First-principles data

Formula; System; Method; Remark; Result
CH2CH on Co/Si-terminated CoSi(100); -; RPBE//rev-vdW-DF2; the same calculation in rev-vdW-DF2 missed its lab check; ΔE_f [CH4(g)/H2(g) reference] 2.12 eV
Rh(211) slab carrying adsorbed Rh(cyclo[CCHCHCHCH]); -; RPBE//rev-vdW-DF2; the same calculation in rev-vdW-DF2 missed its lab check; ΔE_f (vs. Rh(s), CH4(g), H2(g)) 6.23 eV
interstitial F in amorphous In-Ga-Zn oxide (In:Ga:Zn = 1:3:6); at a site where it rests at charge -1 as a fluoride ion, with F bonded to Ga at 1.95 Å, Zn at 2.02 Å, Fermi level at the conduction band minimum, against ½F2; HISS; "a learned potential made the glass; not checked against measurements; one site in one model"; defect formation energy, q = -1 -4.42 eV
atomic H adsorbed on Ir(111) precovered with 7.8 Si per nm²; 1.03 nm² cell; RPBE//rev-vdW-DF2; the same calculation in rev-vdW-DF2 missed its lab check on clean surfaces; "formation energy w.r.t. H2 gas -0.38 eV; adsorption energy relative to that on the clean surface (positive = destabilized) -0.01 eV"
CH3C(CH3)NC(CH3)N on the (111) surface of copper; -; RPBE//rev-vdW-DF2; the same calculation in rev-vdW-DF2 missed its lab check; energy of formation from CH4(g), NH3(g) and H2(g) 7.19 eV
F on O's site in amorphous Ga-Zn oxide (Ga:Zn = 5:1); at an O site originally bonded to Ga at 1.85 Å, Ga at 1.85 Å, Ga at 1.89 Å, Fermi level at the conduction band minimum, against ½F2 and ½O2; r2SCAN meta-GGA; "a learned potential made the glass; not checked against measurements; one site in one model; a lower form of another sort isn't counted"; defect formation energy, q = +1 0.61 eV
AlH(CH3) adsorbed on Al-terminated θ-CuAl2(001) precovered with 15.7 Al per nm²; surface cell area 1.46 nm²; RPBE//rev-vdW-DF2; the same calculation in rev-vdW-DF2 missed its lab check on clean surfaces; "formation energy referenced to solid aluminum and CH4 gas 0.47 eV; adsorption energy relative to that on the clean surface (positive = destabilized) 0.24 eV"
Si-terminated HfSi(210) (lattice constants b < c < a) with adsorbed SiN(CH3)2; -; r2SCAN+rVV10//rev-vdW-DF2; the same calculation in rev-vdW-DF2 missed its lab check; formation energy (gas-phase reference states: CH4, NH3, SiH4, H2) 0.92 eV
N adatom on Mo(110) already carrying 23.2 B atoms/nm²; surface cell area 1.12 nm²; r2SCAN+rVV10//rev-vdW-DF2; the same calculation in rev-vdW-DF2 missed its lab check on clean surfaces; "ΔE_f [NH3(g)/H2(g) reference] -0.35 eV; adsorption energy relative to that on the clean surface (positive = destabilized) 0.60 eV"
Pt(CH3)2Cp adsorbed on Si-terminated PtSi(011) (axes b < a < c); -; r2SCAN+rVV10//rev-vdW-DF2; the same calculation in rev-vdW-DF2 missed its lab check; ΔE_f (vs. Pt(s), CH4(g), H2(g)) 6.56 eV
surface-bound CH3C(CH2)CH2 on aluminum-terminated Al3Ta(110); -; RPBE//rev-vdW-DF2; the same calculation in rev-vdW-DF2 missed its lab check; ΔE_f [CH4(g)/H2(g) reference] 3.74 eV
F_O in amorphous In-Ga-Zn-O (In:Ga:Zn = 4:2:3); site: O, original coordination: 3 In (2.05, 2.10, 2.11 Å), Fermi level: CBM, reference states: ½F2 and ½O2; HSE06 hybrid DFT; "a learned potential made the glass; not checked against measurements; one site in one model"; "defect formation energy, q = +1 -1.10 eV; defect formation energy, q = -1 0.27 eV"